First-principles data

* low-density amorphous InGaZnO4 (4.75 g/cm³), O atom (bonded to 2 In and 1 Ga; 3.19 Å from the defect) at an O vacancy (charge 0; the missing O was bonded to 3 In and 1 Ga; nearest metals In at 1.6 Å, In at 2.2 Å, In at 2.5 Å, Ga at 2.6 Å and Zn at 3.4 Å): r²SCAN (remark: such values missed their lab check; a learned potential made the glass) ¹⁷O C_Q 4.82 MHz, EFG asymmetry parameter η 0.74